a (110) superlattice of rutile TiO2 and SnO2, 2 and 1 cation planes in turn, stress-free; HSE06 on r²SCAN+rVV10 geometries (remark: not checked against measurements; the rutile cell can't hold a distortion that may lower it); energy relative to 0.667 rutile TiO2 + 0.333 rutile SnO2: 83.9 meV per formula unit